Computed values

1. BaSr8Ca4 in I4/m, (100) surface, 7.4 Å film: HSE calculated band gap 0.0 eV
2. La2RhAu3Zn4 in P-4m2, neutral vacancy on the Au sublattice (5-fold site), cell size N_atoms = 30: r²SCAN density of states within about 0.4 eV of the Fermi level 0.581 states/eV per atom